Calculations on p-type transport in SrZnSi (space group P63/mmc, No. 194) with HSE06 + SOC yield a S (300 K, doping 1e+18 cm⁻³) of -10 μV K⁻¹, a S (300 K, doping 1e+19 cm⁻³) of -10 μV K⁻¹, a S (300 K, doping 1e+20 cm⁻³) of -1 μV K⁻¹ and a S (300 K, doping 1e+21 cm⁻³) of 14 μV K⁻¹.

Calculations on mobile electrons in vacancy-ordered double perovskite cesium hexachlorotitanate with HSE06 + SOC yield a S (300 K, doping 1e+18 cm⁻³) of -734 μV K⁻¹, a S (300 K, doping 1e+19 cm⁻³) of -535 μV K⁻¹, a S (300 K, doping 1e+20 cm⁻³) of -338 μV K⁻¹ and a S (300 K, doping 1e+21 cm⁻³) of -146 μV K⁻¹.

Calculations on holes in rock-salt KCl (space group Fm-3m) with r2SCAN + SOC yield a S (300 K, doping 1e+18 cm⁻³) of 694 μV K⁻¹, a S (300 K, doping 1e+19 cm⁻³) of 496 μV K⁻¹, a S (300 K, doping 1e+20 cm⁻³) of 302 μV K⁻¹ and a S (300 K, doping 1e+21 cm⁻³) of 138 μV K⁻¹.

With HSE06 + SOC, we obtain for mobile electrons in YGaO3 (space group P63/mmc, No. 194) a S (300 K, doping 1e+18 cm⁻³) of -365 μV K⁻¹, a S (300 K, doping 1e+19 cm⁻³) of -177 μV K⁻¹ and a S (300 K, doping 1e+20 cm⁻³) of -53 μV K⁻¹.